First-principles data

| Compound | Space group | Case | Theory | Remark | Result |
|---|---|---|---|---|---|
| Cu self-diffusion along the Σ3 (112)[1-10] symmetric tilt grain boundary in fcc Cu | - | - | r2SCAN meta-GGA | this method missed its lab check | formation energy of a Cu vacancy, E_f^vac 0.79 eV; formation energy E_f of the Cu self-interstitial defect 1.27 eV |
| O vacancy near the amorphous HfO2/amorphous In2O3 interface | - | 6.5 Å into the amorphous In2O3 from interface 2, at a site bonded to 4 In | r2SCAN meta-GGA | one site in one model; shallow levels aren't counted; a lower structure may be missing | Fermi-level-independent charge state in the band gap of amorphous In2O3 2 e |
| Ti3SiC2 | P63/mmc | Co migration by the vacancy mechanism, on Si's site, paired with a vacancy of Si | r2SCAN meta-GGA | - | net atomic charge of Co from Bader analysis, lowest-energy state -0.97 e; magnetic moment of the cobalt atom in the minimum-energy configuration 0.94 Bohr magnetons; relaxation volume Ω_rel of the lowest-energy state 2.0 Å3; d_min(Co-Si) in the lowest-energy configuration 2.35 Å; d_min(Co-Ti) in the lowest-energy configuration 2.56 Å |
| rutile-type TiO2–GeO2 superlattice with (101) interfaces | - | 2 and 1 cation planes in turn, stress-free, space group P21/c, the ideal rutile cell's axes, single domain at 0 K and fixed strain | DFT-LDA | the same calculation in r2SCAN+rVV10 missed its lab check; undoped rutile TiO2 comes out much too soft | average static dielectric constant 39.0; static εr normal to the layers 34.7; static relative permittivity along the a axis 35.3; total (electronic + ionic) dielectric constant along b 45.6; static dielectric constant along c 36.0 |
| isolated neutral Be–La diatomic system | - | lowest electronic state found | scalar-relativistic r²SCAN | - | energy difference ΔE between the second-lowest and lowest electronic configurations found at a separation of 1.8 Å 0.17 eV; energy difference ΔE between the second-lowest and lowest electronic configurations found at a separation of 2 Å 0.10 eV; energy difference ΔE between the second-lowest and lowest electronic configurations found at a separation of 2.2 Å 0.30 eV; energy difference ΔE between the second-lowest and lowest electronic configurations found at a separation of 2.4 Å 0.29 eV |
| shorted metal-ferroelectric-metal structure of Pca2_1 Hf0.5Zr0.5O2(001) with W(110) as top and bottom electrodes | - | 8 cation planes thick, ordered alloy, bcc W strained to fit the film, abrupt single-domain model, polarization counted from cubic fluorite, with 1/6 O added for each outermost cation at its top interface, polarized away from the top interface, planes counted from the interface that the polarization points away from | r²SCAN+rVV10 | not checked against measurements | mean QTAIM charge of the cations in cation plane 7 2.66 e; mean QTAIM charge of the cations in cation plane 8 2.28 e |
| the gas-phase dissociation MgCl(OSiMe3)⁺ → Mg(OSiMe3)⁺ (rearranged) + Cl | - | - | ωB97M-V//ωB97X-D3(BJ) | not checked against measurements | ΔE_diss(0 K) 2.84 eV |
| bcc W(110) / L12 Al3Sc(111) junction | - | listed from the bottom up, matched at 12:3 surface cells, strained by up to 2.6%, close-packed rows parallel | r2SCAN meta-GGA | an idealized interface | Q_Bader/A of the lower W -7.3 e/nm²; Bader-partitioned net charge per unit area of the upper Al3Sc 7.3 e/nm² |
| free-standing (0001) film of 8 cation layers cut from layered hexagonal (P63/mmc) GaN | - | indexed on a 3.3 × 3.3 × 4.7 Å cell, bare | r²SCAN+rVV10 | not checked against measurements | effective coordination number (ECN) in cation layer 1 from the surface, top and bottom averaged 3.4; effective coordination number (ECN) in cation layer 2 from the surface, top and bottom averaged 3.5; effective coordination number (ECN) in cation layer 3 from the surface, top and bottom averaged 3.5; effective coordination number (ECN) in cation layer 4 from the surface, top and bottom averaged 3.5 |
| low-density amorphous InGaZnO4 (4.75 g/cm³) | - | Zn atom (neighbours O at 1.96, 1.97, 1.99 and 2.02 Å; nearest metal In at 2.96 Å; 2.57 Å from the defect) at interstitial H (charge +1; as a hydroxyl; nearest metals Zn at 2.6 Å, Zn at 2.6 Å and In at 3.1 Å) | LAK ΔSCF on r²SCAN geometries | not checked against measurements; a learned potential made the glass; without the cell's charged background, about 0.2 eV higher per unit of positive charge | ΔBE(Zn 2p) relative to the Zn mean in the defect-free film -0.20 eV |
| Ge substituting for Al at the 180° domain wall on (11-20) in wurtzite AlN | - | the armchair inversion boundary, charge +1, one defect per 107 Å² of wall | HSE06 on r²SCAN+rVV10 geometries | not checked against measurements; uncorrected for its images' field, which can attract the wall | binding energy of the defect to the domain wall, positive for attraction -0.008 eV; absolute value of the defect energy difference between the two domains 0.000 eV |
| Ti-doped Σ9 (221)[1-10] symmetric tilt grain boundary in bcc Mo | - | most stable site, one solute atom per 0.89 nm² | r2SCAN meta-GGA | - | r_min(Ti–Mo) measured from the solute 2.73 Å; Bader charge of the Ti solute 1.27 e; Ti solute Voronoi volume 19.2 Å3 |
| the gas-phase reaction SnCl3(NHEt) → SnHCl3 + HN=CHMe | - | - | ωB97M-V//PBE0-D3(BJ) | not checked against measurements | ΔH_rxn at 298 K 93.7 kJ mol⁻¹; ΔG_rxn at 298 K and 1 bar 45 kJ mol⁻¹; ΔG_rxn at 500 K and 1 bar 10 kJ mol⁻¹; ΔG_rxn at 700 K and 1 bar -25 kJ mol⁻¹ |
| wurtzite Al0.67Sc0.33N(0001) film sandwiched between two Al(111) electrodes under short-circuit boundary conditions | - | 16 cation planes thick, ordered alloy with zigzag chains of the rarer cation, fcc Al strained to fit the film, abrupt single-domain model | r²SCAN+rVV10 | this method missed its lab check; an electrode reconstructed; includes any change in the interface's bonding | Φn(P away from electrode) − Φn(P toward electrode) -0.21 eV; ΔφBn on switching P from pointing toward the electrode to pointing away from it, scaled to the thick-film limit -0.20 eV; λ_eff of the electrode/film interface -0.008 Å |
| isolated neutral Co–Zr diatomic system | - | lowest electronic state found, relative to the separate atoms | scalar-relativistic LDA | not checked against measurements | E_int at R = 1.2 Å 28.08 eV; E_int at R = 1.3 Å 13.32 eV; E_int at R = 1.4 Å 4.428 eV; E_int at R = 1.5 Å -0.733 eV; E_int at R = 1.6 Å -3.600 eV; E_int at R = 1.8 Å -5.754 eV |
| isolated neutral Zr–I diatomic system | - | lowest electronic state found | scalar-relativistic r²SCAN | - | energy difference ΔE between the second-lowest and lowest electronic configurations found at a separation of 1.5 Å 0.74 eV; energy difference ΔE between the second-lowest and lowest electronic configurations found at a separation of 1.6 Å 0.06 eV; energy difference ΔE between the second-lowest and lowest electronic configurations found at a separation of 1.8 Å 0.14 eV; energy difference ΔE between the second-lowest and lowest electronic configurations found at a separation of 2 Å 0.13 eV; energy difference ΔE between the second-lowest and lowest electronic configurations found at a separation of 2.2 Å 0.06 eV; energy difference ΔE between the second-lowest and lowest electronic configurations found at a separation of 2.4 Å 0.02 eV |
| monoclinic HfO2 | P2_1/c, #14 | complex of nitrogen incorporated on the oxygen sublattice and nitrogen incorporated on the oxygen sublattice, charge +1, at a 3-fold site of O, C1 symmetry, local vibrational mode: the only one, mainly a stretch of N-N | PBEsol at r²SCAN's lattice | its lab check passed, but had no case like this | harmonic frequency ω 1138 1/cm |
| the reaction WH2Cp2* → WH2(Cp)* + (Cp)* on W(110) | - | - | harmonic transition-state theory on r²SCAN+rVV10//rev-vdW-DF2 | the same calculation in rev-vdW-DF2 missed its lab check on barriers; the barrier may be too low, as DFT didn't follow the whole path; the barrier may be far too high, as the path may not begin at the reactant's lowest pose; it probably has a faster way to split | log10(kf/s⁻¹) at 200 °C 8.6; log10(kf/s⁻¹) at 300 °C 9.4; log10(kf/s⁻¹) at 400 °C 9.9; common logarithm of the rate constant of the back reaction in s⁻¹ per site, at 300 °C and unit coverages 4.4; log₁₀ of the surface reaction probability per collision from the gas phase at 300 °C 0.0 |
| P substituting for Al at the Σ11 (113)[1-10] symmetric tilt grain boundary in L12 Al3Sc | - | 0.9 solute atoms per nm² | RPBE | not checked against measurements | E_seg (best site, relative to the matching site in bulk Al3Sc, negative if bound) -0.61 eV |
| conversion of SiF3(SnH3) and H2O to SiF3(OH) and SnH4 in an aqueous medium | - | undissociated molecules at 1 mol/L in pure water, no explicit solvent | DLPNO-CCSD(T)/CBS//B3LYP-D4 plus ωB97M-V/SMD solvation | checked against only a few measurements | free-energy change ΔG from reactants to products at 25 °C -97.0 kJ mol⁻¹ |
| surface reaction Si3H8_ads + F_ads → SiH3SiH2SiH2_ads + HF_ads on Si-terminated TaSi2(10-12) | - | - | optB88-vdW//rev-vdW-DF2 | not checked against measurements | reaction energy E_rxn, non-interacting separate adsorbates 0.53 eV |
| isolated neutral He–I diatomic system | - | lowest electronic state found, positive if the I end is positive | scalar-relativistic r²SCAN | - | dipole moment with the atoms 2.4 Å apart -0.38 D; dipole moment with the atoms 2.6 Å apart -0.25 D; dipole moment with the atoms 2.8 Å apart -0.16 D; dipole moment with the atoms 3 Å apart -0.10 D |
| rutile-type TiO2 with 1 Hf substituted for Ti per 8 formula units | - | (110) film clamped to the lattice of IrO2, space group Cm, the ideal rutile cell's axes a ≤ b, single domain at 0 K and fixed strain | DFT-LDA | the same calculation in r2SCAN+rVV10 missed its lab check; functionals give different space groups; for one orientation of the dopants; the cell is polar, so this may be a frozen ferroelectric's response; undoped rutile TiO2 comes out much too soft | smallest principal value of the zero-frequency dielectric tensor 119; principal static dielectric constant ε2 (ε1 ≤ ε2 ≤ ε3) 203; static dielectric constant εs (largest principal component) 351 |
| O-covered Ir(111) (0.25 ML, fcc sites, 2×2) | - | Cl atom (in CH3AlCl; bonded to Al) of reacted AlMe2Cl (split into CH3AlCl (on Ir and O) and CH3 (on O)), coverage 0.98 per nm² | r²SCAN ΔSCF on r²SCAN+rVV10 geometries | its lab check passed, but had no case like this; other products may be lower | Cl 2p3/2 core-level binding energy (CLBE, Fermi-level reference, aligned to one measured peak) 198.41 eV |